{"compound": "intermetallic La₂PdCu", "space_group": "Amm2", "method": "r2SCAN+rVV10", "average DOS within approximately ±0.2 eV of the Fermi level [states/eV per atom]": 0.939, "average Fermi velocity [10⁵ m/s]": 3.486}
{"compound": "WC-type ZrSe", "method": "LAK", "average DOS within approximately ±0.2 eV of the Fermi level [states/eV per atom]": 0.085}
{"compound": "intermetallic VNbMo₄", "space_group": "P-3m1", "method": "PBEsol", "remark": "doubtful", "average DOS within approximately ±0.2 eV of the Fermi level [states/eV per atom]": 0.508}
{"compound": "infinite-layer SrCuO2", "space_group": "P4/mmm", "method": "PBEsol+D4", "average DOS within approximately ±0.2 eV of the Fermi level [states/eV per atom]": 0.176, "average Fermi velocity [10⁵ m/s]": 6.785}
{"compound": "intermetallic TaVMoRh", "space_group": "F-43m", "method": "LDA", "average DOS within approximately ±0.2 eV of the Fermi level [states/eV per atom]": 1.151, "average Fermi velocity [10⁵ m/s]": 2.632}
{"compound": "Hf₂Ru₆B (hafnium ruthenium boride)", "space_group": "Fm-3m", "system": "in the Nb₂Ru₆B lattice", "method": "rVV10", "average DOS within approximately ±0.2 eV of the Fermi level [states/eV per atom]": 1.221}
{"compound": "CaAgGa₂Si (calcium silver gallium silicide)", "space_group": "Imm2", "method": "mBEEF", "average DOS within approximately ±0.2 eV of the Fermi level [states/eV per atom]": 0.202}
{"compound": "intermetallic AgPd₂Sn", "space_group": "P4mm", "method": "SCAN", "average DOS within approximately ±0.2 eV of the Fermi level [states/eV per atom]": 0.460}
{"compound": "B₂Al₂N₃As", "space_group": "Pmm2", "method": "HSE06", "average DOS within approximately ±0.2 eV of the Fermi level [states/eV per atom]": 0.144}
{"compound": "BaMgCu", "space_group": "P4/nmm", "system": "on the lattice of BaMgAu", "method": "HSE06", "average DOS within approximately ±0.2 eV of the Fermi level [states/eV per atom]": 0.753}
{"compound": "B20 PdAl", "system": "under +1.5% shear between [110] and [001]", "method": "SCAN", "average DOS within approximately ±0.2 eV of the Fermi level [states/eV per atom]": 0.252}
{"compound": "Cd₃GeN", "space_group": "Pm-3m", "method": "r2SCAN+SOC", "average DOS within approximately ±0.2 eV of the Fermi level [states/eV per atom]": 0.450}
{"compound": "Ta8Pd", "space_group": "I4/mmm", "system": "at 3 GPa", "method": "BLYP", "average DOS within approximately ±0.2 eV of the Fermi level [states/eV per atom]": 0.776}
{"compound": "Ta₃CN₂", "space_group": "Amm2", "method": "TM", "average DOS within approximately ±0.2 eV of the Fermi level [states/eV per atom]": 0.220}
{"compound": "intermetallic RhPt₂Sn", "space_group": "P4/mmm", "method": "r2SCAN-L", "average DOS within approximately ±0.2 eV of the Fermi level [states/eV per atom]": 0.694, "average Fermi velocity [10⁵ m/s]": 2.882}
{"compound": "Ti3Ag", "space_group": "P4/mmm", "method": "HSE06", "average DOS within approximately ±0.2 eV of the Fermi level [states/eV per atom]": 0.641, "average Fermi velocity [10⁵ m/s]": 2.732}